Formula; Symmetry; Functional; Hole conductivity effective mass (directional harmonic mean) [m_e]
CsLuTe2; R-3m; EV93; 0.370